According to a photovoltaic cell's simulation (drift-diffusion, with G0W0's gap and AMSET on r2SCAN's bands), germanium ditelluride (I-42d) (light: sun, lifetime: 1, gap: G0W0, bands: semilocal) has a PCE under solar illumination of 2.78 %, an open-circuit photovoltage under sunlight of 0.21 V, a short-circuit photocurrent normalised to incident solar power of 243 mA/W and a solar cell fill factor in sunlight of 53 %.
At the a photovoltaic cell's simulation (drift-diffusion, with HSE06's gap and AMSET on r2SCAN's bands) level, Na3BiO4 (P2/c) shows a PCE under solar illumination of 3.45 %, a solar cell fill factor in sunlight of 71 %, a short-circuit photocurrent normalised to incident solar power of 28 mA/W and an open-circuit photovoltage under sunlight of 1.73 V.
At the a photovoltaic cell's simulation (drift-diffusion, with HSE06's gap and AMSET on r2SCAN's bands) level, BaCdPF (P4/nmm) shows a PCE under solar illumination of 6.9 %, a solar cell fill factor in sunlight of 78 %, a short-circuit photocurrent normalised to incident solar power of 82 mA/W and an open-circuit photovoltage under sunlight of 1.07 V.
According to a photovoltaic cell's simulation (drift-diffusion, with HSE06's gap and AMSET on r2SCAN's bands), BaCu2Te2 (Pnma) has a PCE under solar illumination of 8.53 %, a solar cell fill factor in sunlight of 66 %, a short-circuit photocurrent normalised to incident solar power of 322 mA/W and an open-circuit photovoltage under sunlight of 0.40 V.
At the a photovoltaic cell's simulation (drift-diffusion, with HSE06's gap and AMSET on r2SCAN's bands) level, Ag2CdGeTe4 (I-4) shows a PCE under solar illumination of 3.25 %, a solar cell fill factor in sunlight of 47 %, a short-circuit photocurrent normalised to incident solar power of 455 mA/W and an open-circuit photovoltage under sunlight of 0.15 V.